First-principles data

Ba<sub>5</sub>V<sub>5</sub>O<sub>14</sub> (P-3m1), As replacing O (2-fold site), 1/14 substitution / WC / DOS within ~0.4 eV of E<sub>F</sub> 0.290 states/eV per atom / spin polarization P close to the Fermi level 70.62 % / net spin magnetisation per cell 5.972 Bohr magnetons / maximum local spin moment 1.933 Bohr magnetons
BaCa (R-3m), neutral Ba-on-Ca antisite, 32-atom cell / DFT-HSE06 / DOS within ~0.4 eV of E<sub>F</sub> 1.161 states/eV per atom
CaNi<sub>2</sub>Pd<sub>2</sub>Ga<sub>6</sub> (Amm2) / r2SCAN+rVV10 / DOS within ~0.4 eV of E<sub>F</sub> 0.358 states/eV per atom
Fe2Pt3Ni3 (F222), neutral Ni-on-Pt antisite (next to 4 Fe, 4 Ni and 4 Pt), 32-atom cell / DFT-HSE06 (remark: doubtful: the cells may be in different spin or electronic states, so their differences needn't come from the stated change) / DOS within ~0.4 eV of E<sub>F</sub> 0.246 states/eV per atom / spin polarization P close to the Fermi level -33.62 % / net spin magnetisation per cell 45.09 Bohr magnetons
Sc3TiN4 (Cmmm), neutral Sc vacancy (site 2 of 2), 32-atom cell / DFT-r2SCAN / DOS within ~0.4 eV of E<sub>F</sub> 0.095 states/eV per atom
SrIrZn<sub>2</sub> (R3m), Y replacing Sr, 1/8 substitution / DFT-HSE06 / DOS within ~0.4 eV of E<sub>F</sub> 0.376 states/eV per atom
Zr<sub>6</sub>BiSb (Pm-3) / DFT (LDA) / DOS within ~0.4 eV of E<sub>F</sub> 1.360 states/eV per atom
Ga<sub>6</sub>N<sub>5</sub>Sb (Pm), neutral Cu interstitial, 24-atom simulation cell / DFT (LDA) / DOS within ~0.4 eV of E<sub>F</sub> 0.101 states/eV per atom
La<sub>2</sub>Cr<sub>2</sub>CSi<sub>2</sub> (I4/mmm), neutral La monovacancy, 35-atom simulation cell / DFT-PBEsol / DOS within ~0.4 eV of E<sub>F</sub> 0.827 states/eV per atom
Ti<sub>2</sub>SiSb<sub>3</sub> (P-4m2) / r2SCAN+rVV10 / DOS within ~0.4 eV of E<sub>F</sub> 0.375 states/eV per atom
Zr<sub>5</sub>Sb<sub>3</sub> (P6<sub>3</sub>/mcm), neutral Zr monovacancy (8-fold site), 32-atom simulation cell / r2SCAN-L / DOS within ~0.4 eV of E<sub>F</sub> 0.825 states/eV per atom
Ti<sub>5</sub>TaIr<sub>2</sub> (P-4m2), neutral Ti monovacancy (site 2 of 2), 32-atom simulation cell / r2SCAN+SOC / DOS within ~0.4 eV of E<sub>F</sub> 1.065 states/eV per atom